First-principles data

Task: estimate the HSE06 hybrid DFT result for P at the Se position in monoclinic Se1 Sr3 Te2 (C2/m, monoclinic) (1 in 5) (remark: doubtful: it includes the strain energy of another functional's geometry).
Answer: substitution energy E<sub>sub</sub> 3.27 eV

Q: What does PBEsol+D3 give for S substituting for As in In4P2AsSb (I-42m) (1 in 4) (remark: doubtful: it includes the strain energy of another functional's geometry)?
A: The substitution energy E<sub>sub</sub> is -0.25 eV.

Q: What does r2SCAN meta-GGA give for a neutral N-site vacancy (site 1 of 2) in orthorhombic N3 Sr3 V1 (Cmcm, orthorhombic) (28-atom cell) (remark: doubtful: differences from other cells or methods may come from unequal k-meshes, smearings or other settings)?
A: The maximum spin magnetic moment on a single atom is 0.728 μ_B.

Q: What does HSE06 hybrid DFT give for scheelite-type strontium molybdate (I4<sub>1</sub>/a, tetragonal)?
A: The calculated max. energy gap near E<sub>F</sub> is 5.220 eV and the calculated E<sub>LUMO</sub> − E<sub>HOMO</sub> is 5.220 eV.

Task: estimate the PET-OMat-S (machine-learned potential) result for rhombohedral Al4 Co2 Ir1 (R-3m, rhombohedral).
Answer: elastic tensor component C<sub>44</sub> 72.58 GPa, Poisson's ratio from the Hill-averaged bulk and shear moduli 0.266, longitudinal wave velocity of the polycrystalline aggregate 5.990 km/s, isotropic aggregate V<sub>S</sub> 3.380 km/s and Debye temperature from elastic wave velocities 467.8 K

Task: estimate the MACE-MPA-0 (machine-learned potential) result for a (100) slab of tetragonal Co1 Hf1 Si1 (I4/mmm, tetragonal) (3.7 Å film).
Answer: surface formation energy 2.23 J m⁻²

Q: What does GGA-PBEsol give for tetragonal Co1 Pt4 (I4/m, tetragonal)?
A: The isotropic aggregate V<sub>S</sub> is 2.222 km/s and the Debye temperature from elastic wave velocities is 306.2 K.

Q: What does r2SCAN meta-GGA give for Ge substituting for B in Ba4B2N4O (Cmce) (1 in 8)?
A: The substitution energy E<sub>sub</sub> is 4.25 eV.

Q: What does r²SCAN+D3(BJ) give for Cl substituting for S in WMoSSe3 (R3m) (1 in 4)?
A: The a-axis length is 3.282 Å, the unit-cell edge length c is 38.53 Å, the mean dopant–neighbour distance over the 3 closest atoms is 2.522 Å and the change in average atomic volume is 0.887 %.

Q: What does GGA-PBEsol give for a (110) slab of monoclinic Ag1 Ga2 Sc8 (C2/m, monoclinic) (8.9 Å film)?
A: The ⟨d<sub>NN</sub>⟩ is 2.754 Å, the film thickness t from the outermost nuclear positions is 8.407 Å and the minimum interatomic distance is 2.708 Å.

Task: estimate the r2SCAN meta-GGA result for a neutral P-on-Sb antisite (next to 4 Ga) in monoclinic Al1 Ga3 P2 Sb2 (Pm, monoclinic) (32-atom cell, from the pure elements).
Answer: formation energy -0.59 eV

Task: estimate the r²SCAN+SOC result for P at the Te position in cubic Au1 Ir2 Te4 (Fd-3m, cubic) (1 in 32).
Answer: average DOS within approximately ±0.4 eV of the Fermi level 0.314 states/eV per atom

Task: estimate the DFT-LDA result for orthorhombic ordered Sn<sub>0.375</sub>Ge<sub>0.625</sub> (Fmm2, orthorhombic).
Answer: average DOS within approximately ±0.4 eV of the Fermi level 0.068 states/eV per atom

Q: What does GGA-PBEsol give for a neutral Pb-on-Se antisite (site 3 of 3) in Pb5SSe3Te (Cm) (30-atom cell, from the pure elements) (remark: doubtful)?
A: The formation energy is 2.85 eV.

Q: What does DFT-LDA give for a free-standing 2D crystal of tetragonal calcium hydride iodide (P4/nmm, tetragonal) (1 layer)?
A: The EA is 3.01 eV.

Q: What does r2SCAN meta-GGA give for a (001) slab of orthorhombic Hf1 Zr2 (Cmcm, orthorhombic) (5.1 Å film)?
A: The ⟨d<sub>NN</sub>⟩ is 2.920 Å, the film thickness t from the outermost nuclear positions is 2.513 Å and the minimum interatomic distance is 2.897 Å.

Task: estimate the HSE06 hybrid DFT result for a neutral In-site vacancy in a sheet of In1 Se2 (24-atom cell) (remark: doubtful).
Answer: work function Φ 5.62 eV

Task: estimate the HSE06 hybrid DFT result for Ag at the Au position (site 3 of 4) in trigonal Au4 Ga3 Sb3 (P3m1, trigonal) (1 in 12).
Answer: substitution energy E<sub>sub</sub> 0.63 eV

Q: What does GGA-PBEsol give for orthorhombic Co1 La3 (Pnma, orthorhombic)?
A: The average DOS within approximately ±0.4 eV of the Fermi level is 1.164 states/eV per atom.

Task: estimate the r2SCAN meta-GGA result for the (100) surface of NbWB (Cmcm) (4.9 Å film).
Answer: work function Φ 4.07 eV

Q: What does HSE06 hybrid DFT give for Cu at the In position (site 1 of 2) in indium vanadate-I (1 in 4)?
A: The substitution energy E<sub>sub</sub> is 4.46 eV.

Q: What does r²SCAN+rVV10 give for Hf at the Zr position in cubic Al1 Au2 Zr1 (Fm-3m, cubic) (1 in 8)?
A: The average DOS within approximately ±0.4 eV of the Fermi level is 0.303 states/eV per atom.

Task: estimate the r2SCAN meta-GGA result for a neutral Cu-on-Zr antisite (8-fold site) in rhombohedral Cu3 Rh1 Zr4 (R-3m, rhombohedral) (32-atom cell).
Answer: average DOS within approximately ±0.4 eV of the Fermi level 0.802 states/eV per atom

Task: estimate the HSE06 hybrid DFT result for triclinic Mg7 N12 P4 Re1 (P1, triclinic) (middle pair).
Answer: a-axis length 7.334 Å, lattice constant b 7.334 Å, unit-cell edge length c 9.827 Å and minimum Re–Re separation 2.217 Å